First-principles data

An O atom (neighbours Zn at 1.88 Å (which has 3 O), In at 2.04 Å (3 O), In at 2.08 Å (5 O); 2.81 Å from the defect) at an O vacancy holding one H (charge 0; as H on metal; the missing O was bonded to 1 In, 1 Ga and 2 Zn; nearest metals Ga at 1.9 Å, Zn at 2.4 Å, Zn at 2.5 Å, In at 2.9 Å and Ga at 3.4 Å) in amorphous InGaZnO4 (cooled at 270 K/ps) was studied in HSE06 on r²SCAN geometries (remark: not checked against measurements; a learned potential made the glass; this form is never the stable one in HSE06), where its ¹⁷O isotropic hyperfine coupling constant equals -32.6 MHz, its principal ¹⁷O hyperfine coupling constant of smallest magnitude equals -22.4 MHz, its intermediate-magnitude principal component of the oxygen-17 hyperfine interaction equals -22.7 MHz and its largest-magnitude principal component of the oxygen-17 hyperfine interaction equals -52.5 MHz.